Simulation summary

With DFT (r2SCAN), we obtain for Pt2AuCuPd4 (space group No. 139) (remark: doubtful) a ΔE_mix vs. I4/mmm Pt2AuCu5 and I4/mmm Pt2AuPd5 of -8.854 meV/atom.